With PBEsol, we obtain for half-Heusler TiCoSb (F-43m, No. 216) (biaxial ε∥ = -1%, (111) plane) a volume of 16.2 Å³ per atom.
Calculations on Ag₂As₂S₃Te₃ (Cm, No. 8) with MACE-MPA-0 (machine-learned potential) yield a lowest optical phonon at the zone centre (negative if imaginary) of 13.09 cm⁻¹.
Calculations on Cd₆S₃Se₂Te (Cm, No. 8) with PBE+D4 yield a mean electron effective mass of 0.08 electron masses.
With PBE, we obtain for PbGe3 (P-6m2) an elastic constant C33 of 92.13 GPa, an elastic constant C44 of 21.53 GPa, a Poisson's ratio (Hill average) of 0.269, a longitudinal speed of sound in a polycrystal of 3.552 km/s, a transverse speed of sound in a polycrystal of 1.997 km/s and an elastic Debye temperature of 216.3 K.
With HSE06+D3(BJ), we obtain for Sn2S3Se (Cm) (Cm order with 42% unlike pairs) (remark: doubtful: it includes the strain energy of another functional's geometry) an energy relative to the Cm order with 38% unlike pairs of -0.021 meV/atom.
Calculations on PtPd2NiSi4 (Pm) with MACE-MPA-0 (machine-learned potential) yield a volume of 14.3 Å³ per atom.
Calculations on Ge₅Si₇ (P3m1, No. 156) with PBE (remark: doubtful: the gap is so narrow that the bands may be inverted) yield a hole mass (harmonic mean over directions) of 0.151 m_e.
With r2SCAN, we obtain for GaB4N5 (R3m) (+1% biaxial strain in the (10-10) plane) a volume of 7.0 Å³ per atom.
With PET-MAD-S 1.6 (machine-learned potential), we obtain for HfMoN₂ (P-6m2, No. 187) a formation energy of -1.07 eV per atom.
With PET-OMAD-S (machine-learned potential), we obtain for ZnGeAs₂ (R3m, No. 160) (shear strain of +5.4% between the [1-100] and [0001] directions) an energy relative to the unstrained cell of 5.082 meV/atom and a shear stress of 1.301 GPa.
With GFN1-xTB (tight binding), we obtain for BP (P6₃/mmc, No. 194) an elastic constant C33 of 22.93 GPa, an elastic constant C44 of 2.58 GPa and a Poisson's ratio (Hill average) of 0.281. Measurements on BP (F-43m) find a Poisson's ratio of 0.19.
Calculations on In₄P₂AsSb (C2, No. 5) with r2SCAN yield an energy relative to the Pmm2 order of 0.121 meV/atom.
With HSE06, we obtain for NbMnCoAl (F-43m, No. 216) a calculated smallest direct gap of 1.151 eV.
Calculations on norsethite BaMgC₂O₆ (R-3c, No. 167) (at 8 GPa) with PBE yield a mean electron effective mass of 1.01 electron masses.
Calculations on SnGe₂N₄ (Imma, No. 74) (biaxial ε∥ = +1%, (001) plane) with r²SCAN+rVV10 yield a calculated smallest direct gap of 1.062 eV.
With r2SCAN, we obtain for Cr₂ZrCN₂ (I4mm, No. 107) (biaxial ε∥ = -1.2%, (001) plane) a density of states within about 0.2 eV of the Fermi level of 0.401 states/eV per atom, a spin polarisation near the Fermi level of 64.53 %, a largest spin moment on one atom of 2.827 μB, an energy relative to the unstrained cell of 5.719 meV/atom and a mean in-plane stress, positive in tension of -7.248 GPa.
Calculations on LiCuMnO₃ (C2/m, No. 12) with PBE+U yield a formation energy of -1.70 eV per atom.
With r2SCAN, we obtain for FeZnO2 (C2/m) (remark: not the ground state) a net magnetic moment of 0.00 μB per atom.
With r2SCAN, we obtain for YTaAg₃Ga₃ (P-4m2, No. 115) (biaxial ε∥ = +1%, (110) plane) a volume of 18.6 Å³ per atom.
With PBEsol, we obtain for InAlGa₂S₆ (Cm, No. 8) (uniaxial strain ε = +0.75% along [010]) a volume of 20.0 Å³ per atom.
Calculations on Lu₂Sc₂Si₃ (P-6m2, No. 187) (at 2 GPa) with PBEsol yield a lattice constant a of 4.440 Å, a lattice constant c of 9.751 Å, a density of 5.227 g/cm³, a mean distance to the nearest neighbour of 2.593 Å, a shortest distance from Si to its first shell of neighbours of 2.424 Å and a longest distance from Si to its first shell of neighbours of 2.671 Å.
Calculations on CuInO₂ (R3m, No. 160) (uniaxial strain ε = -0.75% along [11-20]) with PBE yield a mean transverse strain of 0.353 %.
With MS2, we obtain for SrLa (Cmmm, No. 65) a density of states within about 0.2 eV of the Fermi level of 1.575 states/eV per atom and a mean Fermi velocity of 2.515 10⁵ m/s.
With PBEsol, we obtain for Pt₃Ga (Pm-3m, No. 221) (at the lattice parameters of Fe₃Ga) a mean distance to the nearest neighbour of 2.558 Å and a mean distance from the Pt site to its 12 nearest neighbours of 2.558 Å.